DFT results

compound  case  theory  remark  result
hydroxylated monoclinic HfO2(-111) with terminal and bridging OH densities of 2.3 and 2.3 nm⁻² respectively  band of the O-H stretch of hydrogen-bonded OH bonded to two Hf (one mode per cell) at the reacting site before the step Mo(CO)6 → Mo(CO)5* + CO, 1.3 nm² supercell  GGA-PBEsol  not checked against measurements; rough, from few k-points  IR band intensity per simulation cell (sum over both field directions parallel to the surface) 2500 km/mol
Ru(11-20) surface of hcp Ru with one chemisorbed Ti atom per cell  surface cell area 80 Å²  r²SCAN + Boltzmann transport  this method missed its lab check  surface diffuseness 1 − p (0 = fully specular) 0.717; dρ/d(1/t) per surface in the thick-film limit, averaged over transport directions 5.52 μΩ cm nm; dρ/d(1/t) per surface in the thick-film limit, J ∥ [0001] 3.04 μΩ cm nm; dρ/d(1/t) per surface in the thick-film limit, J ∥ [1-100] 8.01 μΩ cm nm; diffuse surface scattering cross section per defect 7.1 Å²; increase in ρt over the clean surface, normalized to 1 defect per nm² 0.55 μΩ cm nm